Simulation summary

Compound & Space group & Method & Remark & Formation energy [eV per atom] \\
\hline
As3O2PTe4 & Cm & HSE06+D3(BJ) & doubtful: it includes the strain energy of another functional's geometry & -0.12 \\
Na2TeCl4Br2 & I4/mmm & HSE06 & - & -1.01 \\
Ba3Fe2S9Sr & P3m1 & PBEsol & not the ground state & -1.12 \\
CSiY3 & Pm-3m & LDA & doubtful: it includes the strain energy of another functional's geometry & -0.55 \\
C30H16N9 & P-1 & BEEF-vdW & - & 0.11 \\
Hf3TiO8 & Cmmm & r2SCAN & - & -3.53 \\
CuInSb & I4mm & PBEsol & - & 0.15 \\
BiClSe2Zn4 & I4/mmm & MACE-MPA-0 (machine-learned potential) & - & -0.30 \\
Bi12TiO20 & I23 & MACE-MPA-0 (machine-learned potential) & - & -1.55 \\
Ag4Cu5Ti & P3m1 & PBEsol & - & 0.10 \\
CHf2Mg & R3m & WC & - & -0.52 \\
As4Li2Mg2Sr3 & P-3m1 & r2SCAN & - & -1.20 \\
Li3TaSe4 & I-42m & r2SCAN & - & -1.19 \\
Al2Bi2Ca & P63/mmc & LDA & - & -0.25 \\
Li2PtF6 & Fm-3m & RPA@r2SCAN & - & -1.90 \\
Dy2Pd3ZnSi4 & P-4m2 & MACE-MPA-0 (machine-learned potential) & - & -0.79 \\